Compound  Space group  Case  Functional  Electron affinity (EA) [eV]
Li4PbO4  Cmcm  (111) surface, ending in O over 3 Li, from the bulk band edges  HSE06  4.0
CuNb13O33(100) surface  C2/m, monoclinic  half a plane of O termination above Nb, O, half a plane of O, NbO, O, half a plane of O and NbO2, from the bulk band edges  HSE06  3.6
Ba2CaTe3  P-3m1  (10-12) surface, ending in Ba2CaTe3 over Ba2CaTe3, from the bulk band edges  r2SCAN+rVV10  2.8
La3MoO6  R-3  (10-11) surface, ending in half a plane of Mo over O, from the bulk band edges  r2SCAN+U  0.8